Calculated properties

PtPbBiO6 in P312 was studied in SG4, where its elastic constant C33 equals 72.36 GPa, its elastic constant C44 equals 45.44 GPa, its Poisson's ratio (Hill average) equals 0.282, its longitudinal speed of sound in a polycrystal equals 3.872 km/s, its transverse speed of sound in a polycrystal equals 2.133 km/s and its elastic Debye temperature equals 293.3 K. NaGeAs in R3m was studied in DFT (PBEsol), where its elastic constant C33 equals 55.29 GPa, its elastic constant C44 equals 14.56 GPa, its Poisson's ratio (Hill average) equals 0.242, its longitudinal speed of sound in a polycrystal equals 4.119 km/s, its transverse speed of sound in a polycrystal equals 2.404 km/s and its elastic Debye temperature equals 277.7 K. Within DFT (PBEsol), IrRh2Al3 in P4/mmm is found to have an elastic constant C33 of 346.2 GPa, an elastic constant C44 of 126.7 GPa, a Poisson's ratio (Hill average) of 0.284, a longitudinal speed of sound in a polycrystal of 6.110 km/s, a transverse speed of sound in a polycrystal of 3.358 km/s and an elastic Debye temperature of 471.6 K. Within DFT (PBEsol), YPt5As in P4/mmm is found to have an elastic constant C33 of 296.6 GPa, an elastic constant C44 of 62.47 GPa, a Poisson's ratio (Hill average) of 0.349, a longitudinal speed of sound in a polycrystal of 4.224 km/s, a transverse speed of sound in a polycrystal of 2.033 km/s and an elastic Debye temperature of 266.3 K. Ti2In in P6_3/mmc was studied in HSE06 hybrid DFT, where its elastic constant C33 equals 262.9 GPa, its elastic constant C44 equals 59.38 GPa, its Poisson's ratio (Hill average) equals 0.268, its longitudinal speed of sound in a polycrystal equals 5.675 km/s, its transverse speed of sound in a polycrystal equals 3.196 km/s and its elastic Debye temperature equals 402.0 K. MgTiPdIn in P4mm was studied in DFT (PBEsol), where its elastic constant C33 equals 100.7 GPa, its elastic constant C44 equals 50.37 GPa, its Drude plasma energy (mean over directions) equals 3.855 eV, its Drude plasma energy (in the basal plane) equals 3.537 eV, its Drude plasma energy (along c) equals 4.423 eV and its resistivity times mean free path, ρλ (mean over directions) equals 13.76 10⁻¹⁶ Ω m². Mg2CdO3 in P-3m1 was studied in DFT (PBEsol), where its elastic constant C33 equals 301.7 GPa, its elastic constant C44 equals 72.94 GPa, its Poisson's ratio (Hill average) equals 0.269, its longitudinal speed of sound in a polycrystal equals 6.950 km/s, its transverse speed of sound in a polycrystal equals 3.908 km/s and its elastic Debye temperature equals 589.9 K. Ba3As6N8O6 in P-3 was studied in DFT (PBEsol), where its elastic constant C33 equals 103.4 GPa, its elastic constant C44 equals 31.86 GPa, its highest zone-centre vibration of the computed cell equals 928.5 cm⁻¹, its Poisson's ratio (Hill average) equals 0.285, its longitudinal speed of sound in a polycrystal equals 4.704 km/s and its transverse speed of sound in a polycrystal equals 2.578 km/s. Nb4TaMo in P-3m1 was studied in DFT (PBEsol), where its elastic constant C33 equals 246.5 GPa, its elastic constant C44 equals 54.38 GPa, its Drude plasma energy (mean over directions) equals 7.439 eV, its Drude plasma energy (in the basal plane) equals 7.397 eV, its Drude plasma energy (along c) equals 7.521 eV and its resistivity times mean free path, ρλ (mean over directions) equals 5.489 10⁻¹⁶ Ω m². Within r2SCAN meta-GGA, Ge5Si3C2 in R3m is found to have an elastic constant C33 of 254.4 GPa, an elastic constant C44 of 64.69 GPa, a Poisson's ratio (Hill average) of 0.227, a Vickers hardness (empirical estimate) of 9.950 GPa, a longitudinal speed of sound in a polycrystal of 6.447 km/s and a transverse speed of sound in a polycrystal of 3.833 km/s. ordered AlAs0.25Sb0.75 in P3m1 was studied in DFT (PBEsol), where its elastic constant C33 equals 117.8 GPa, its elastic constant C44 equals 24.00 GPa, its Poisson's ratio (Hill average) equals 0.277, its Vickers hardness (empirical estimate) equals 4.492 GPa, its longitudinal speed of sound in a polycrystal equals 4.829 km/s and its transverse speed of sound in a polycrystal equals 2.683 km/s. Within DFT (PBEsol), VNb2CN2 in I4/mmm is found to have an elastic constant C33 of 389.8 GPa, an elastic constant C44 of 115.1 GPa, a Drude plasma energy (mean over directions) of 7.461 eV, a Drude plasma energy (in the basal plane) of 8.394 eV, a Drude plasma energy (along c) of 5.105 eV and a resistivity times mean free path, ρλ (mean over directions) of 5.600 10⁻¹⁶ Ω m². RbLiTeF6 in P312 was studied in DFT (PBEsol), where its elastic constant C33 equals 30.59 GPa, its elastic constant C44 equals 11.21 GPa, its Poisson's ratio (Hill average) equals 0.363, its longitudinal speed of sound in a polycrystal equals 3.060 km/s, its transverse speed of sound in a polycrystal equals 1.419 km/s and its elastic Debye temperature equals 181.9 K. Within DFT (PBEsol), V4GaSi in P4/mmm is found to have an elastic constant C33 of 320.2 GPa, an elastic constant C44 of 114.3 GPa, a Poisson's ratio (Hill average) of 0.289, a longitudinal speed of sound in a polycrystal of 6.990 km/s, a transverse speed of sound in a polycrystal of 3.807 km/s and an elastic Debye temperature of 536.9 K. V4B2SnGe in P-6m2 was studied in DFT (PBEsol), where its elastic constant C33 equals 264.2 GPa, its elastic constant C44 equals 147.1 GPa, its Poisson's ratio (Hill average) equals 0.268, its longitudinal speed of sound in a polycrystal equals 6.613 km/s, its transverse speed of sound in a polycrystal equals 3.722 km/s and its elastic Debye temperature equals 526.9 K. YPdHgGe2 in I-4m2 was studied in HSE06 hybrid DFT, where its elastic constant C33 equals 154.3 GPa, its elastic constant C44 equals 46.10 GPa, its Poisson's ratio (Hill average) equals 0.329, its longitudinal speed of sound in a polycrystal equals 4.042 km/s, its transverse speed of sound in a polycrystal equals 2.039 km/s and its elastic Debye temperature equals 252.2 K. Ag2GaAlSe4 in I-42m was studied in DFT (PBEsol), where its elastic constant C33 equals 86.31 GPa, its elastic constant C44 equals 23.29 GPa, its Poisson's ratio (Hill average) equals 0.365, its longitudinal speed of sound in a polycrystal equals 3.974 km/s, its transverse speed of sound in a polycrystal equals 1.829 km/s and its elastic Debye temperature equals 212.2 K. Within DFT (PBEsol), CrTiWN3 in P3m1 is found to have an elastic constant C33 of 769.9 GPa, an elastic constant C44 of 185.4 GPa, a Poisson's ratio (Hill average) of 0.236, a longitudinal speed of sound in a polycrystal of 8.059 km/s, a transverse speed of sound in a polycrystal of 4.739 km/s and an elastic Debye temperature of 747.1 K. Within DFT (PBEsol), CaRuIrSi2 in I-4m2 is found to have an elastic constant C33 of 198.9 GPa, an elastic constant C44 of 71.96 GPa, a Drude plasma energy (mean over directions) of 3.983 eV, a Drude plasma energy (in the basal plane) of 3.735 eV, a Drude plasma energy (along c) of 4.437 eV and a resistivity times mean free path, ρλ (mean over directions) of 14.17 10⁻¹⁶ Ω m². Within DFT (PBEsol), IrRhPt4Al6 in I4/mmm is found to have an elastic constant C33 of 194.4 GPa, an elastic constant C44 of 90.16 GPa, a Poisson's ratio (Hill average) of 0.353, a longitudinal speed of sound in a polycrystal of 4.713 km/s, a transverse speed of sound in a polycrystal of 2.245 km/s and an elastic Debye temperature of 311.4 K. Within DFT (PBEsol), BaSr2Zn in P4mm is found to have an elastic constant C33 of 26.45 GPa, an elastic constant C44 of 12.11 GPa, a Drude plasma energy (mean over directions) of 2.837 eV, a Drude plasma energy (in the basal plane) of 2.824 eV, a Drude plasma energy (along c) of 2.863 eV and a resistivity times mean free path, ρλ (mean over directions) of 22.80 10⁻¹⁶ Ω m². Within DFT (PBEsol), ordered ZnS0.6Te0.4 in R3m is found to have an elastic constant C33 of 120.7 GPa, an elastic constant C44 of 24.20 GPa, a Poisson's ratio (Hill average) of 0.302, a longitudinal speed of sound in a polycrystal of 4.504 km/s, a transverse speed of sound in a polycrystal of 2.400 km/s and an elastic Debye temperature of 282.6 K. Within DFT (PBEsol), Sc2Cd2C in R-3m is found to have an elastic constant C33 of 124.5 GPa, an elastic constant C44 of 28.24 GPa, a Drude plasma energy (mean over directions) of 4.104 eV, a Drude plasma energy (in the basal plane) of 4.497 eV, a Drude plasma energy (along c) of 3.177 eV and a resistivity times mean free path, ρλ (mean over directions) of 14.73 10⁻¹⁶ Ω m². CsRbCa2Bi2 in P4mm was studied in DFT (PBEsol), where its elastic constant C33 equals 26.39 GPa, its elastic constant C44 equals 5.93 GPa, its Poisson's ratio (Hill average) equals 0.278, its longitudinal speed of sound in a polycrystal equals 2.506 km/s, its transverse speed of sound in a polycrystal equals 1.389 km/s and its elastic Debye temperature equals 131.8 K. Within DFT (PBEsol), BaB2GeO6 in R-3 is found to have an elastic constant C33 of 119.0 GPa, an elastic constant C44 of 34.22 GPa, a Poisson's ratio (Hill average) of 0.318, a longitudinal speed of sound in a polycrystal of 6.304 km/s, a transverse speed of sound in a polycrystal of 3.255 km/s and an elastic Debye temperature of 478.2 K. Within DFT (PBEsol), AgGa3 in P4/mmm is found to have an elastic constant C33 of 108.6 GPa, an elastic constant C44 of 7.93 GPa, a Drude plasma energy (mean over directions) of 9.406 eV, a Drude plasma energy (in the basal plane) of 10.21 eV, a Drude plasma energy (along c) of 7.554 eV and a resistivity times mean free path, ρλ (mean over directions) of 7.624 10⁻¹⁶ Ω m². Within BEEF-vdW, MoPt3Al2 in P4/mmm is found to have an elastic constant C33 of 274.7 GPa, an elastic constant C44 of 91.34 GPa, a Poisson's ratio (Hill average) of 0.337, a longitudinal speed of sound in a polycrystal of 4.734 km/s, a transverse speed of sound in a polycrystal of 2.347 km/s and an elastic Debye temperature of 317.9 K. Within DFT (PBEsol), Al4PNSb2 in P-4m2 is found to have an elastic constant C33 of 89.25 GPa, an elastic constant C44 of 38.94 GPa, a Poisson's ratio (Hill average) of 0.326, a longitudinal speed of sound in a polycrystal of 5.382 km/s, a transverse speed of sound in a polycrystal of 2.733 km/s and an elastic Debye temperature of 332.1 K. Within HSE12, ordered Sr2Sb0.5As0.5 in P4/mmm is found to have an elastic constant C33 of 71.12 GPa, an elastic constant C44 of 12.75 GPa, a Poisson's ratio (Hill average) of 0.260, a longitudinal speed of sound in a polycrystal of 3.700 km/s, a transverse speed of sound in a polycrystal of 2.109 km/s and an elastic Debye temperature of 209.5 K. Within PBEsol+SOC, CaAl2S4 in I422 is found to have an elastic constant C33 of 146.9 GPa, an elastic constant C44 of 26.18 GPa, a Poisson's ratio (Hill average) of 0.254, a longitudinal speed of sound in a polycrystal of 5.596 km/s, a transverse speed of sound in a polycrystal of 3.213 km/s and an elastic Debye temperature of 384.1 K. Within DFT (PBEsol), RuNiCu4 in P4/mmm is found to have an elastic constant C33 of 239.5 GPa, an elastic constant C44 of 112.4 GPa, a Drude plasma energy (mean over directions) of 5.578 eV, a Drude plasma energy (in the basal plane) of 6.218 eV, a Drude plasma energy (along c) of 4.003 eV and a resistivity times mean free path, ρλ (mean over directions) of 7.852 10⁻¹⁶ Ω m². Within DFT (PBEsol), Li2SrCaSb2 in P-3m1 is found to have an elastic constant C33 of 54.94 GPa, an elastic constant C44 of 31.83 GPa, a Poisson's ratio (Hill average) of 0.180, a longitudinal speed of sound in a polycrystal of 4.327 km/s, a transverse speed of sound in a polycrystal of 2.704 km/s and an elastic Debye temperature of 301.7 K.